First-principles data

1. MoSn2O6 (space group P42/mnm), (001) facet, 4.9 Å film: MACE-MPA-0 (machine-learned potential) surface energy 1.50 J/m²
2. AgCu4Zn5 (space group P4/mmm), (110) facet, 8.1 Å film: r2SCAN meta-GGA surface energy 1.30 J/m²
3. MoNiCu2 (space group P4mm), (110) surface, 7.3 Å film: HSE12s (remark: doubtful: it includes the strain energy of another functional's geometry) surface energy 2.01 J/m²
4. Fe7Ir (space group I4/mmm), (100) facet, 4.0 Å film: HSE06 hybrid DFT (remark: doubtful: it includes the strain energy of another functional's geometry) surface energy 2.27 J/m²
5. ordered Rb2S0.5Se0.5 (space group R-3m), (11-20) facet, 11.0 Å film: PBEsol+D3(BJ) (remark: doubtful: it includes the strain energy of another functional's geometry) surface energy 0.36 J/m²
6. RbHS (space group R3m), (11-20) surface, 15.5 Å film: HSE06 hybrid DFT surface energy 0.18 J/m²
7. Ba3Ga4Si2 (space group C2/m), (110) facet, 12.1 Å film: r2SCAN meta-GGA surface energy 0.84 J/m²
8. CsCl-type LaAg (space group Pm-3m), (110) facet, 10.6 Å film: r2SCAN meta-GGA surface energy 0.80 J/m²
9. La8Ag2Al (space group C2/m), (110) facet, 9.8 Å film: HSE06 hybrid DFT (remark: doubtful: it includes the strain energy of another functional's geometry) surface energy 0.88 J/m²
10. YPt2In (space group P21/m), (010) facet, 6.5 Å film: SOGGA (remark: doubtful: it includes the strain energy of another functional's geometry) surface energy 1.56 J/m²
11. Zr3CoGe2 (space group Pnma), (100) facet, 10.6 Å film: DFT-LDA (remark: doubtful: it includes the strain energy of another functional's geometry) surface energy 1.89 J/m²
12. A15 tungsten, (110) facet, 11.6 Å film: DFT (PBEsol) surface energy 3.90 J/m² [expt.: W (Im-3m): mean surface energy = 2.9 J/m² (crystal-vapor)]